Computed values

Q: What does r2SCAN give for the (011) surface plane of Sn4Cu4Dy3 [Immm] (top layer DyCu, then Sn)?
A: The work function Φ is 3.98 eV.

Q: What does r²SCAN+rVV10 give for the (001) surface plane of C10H8Br4CdN2 [P21/c] (top layer H, then H, from the bulk band edges)?
A: The electron affinity χ is 2.65 eV.

Task: estimate the r²SCAN with HSE06 band edges result for Ni at the Cu position in CuBaSeF [P4/nmm] (in the growth that favours it most).
Answer: formation energy in the +1 charge state with the Fermi level at the valence band maximum -0.15 eV, formation energy in the 0 charge state with the Fermi level at the valence band maximum 0.63 eV and formation energy in the -1 charge state with the Fermi level at the valence band maximum 2.14 eV

Task: estimate the r²SCAN+rVV10 with HSE06 band edges result for a Sb vacancy in Zn2CaSb2 [P-3m1] (remark: further charges may be stable).
Answer: ZPL (h⁺ capture at q = -2) 0.31 eV and relaxation energy E_rel (hole capture, initial charge -2) 0.19 eV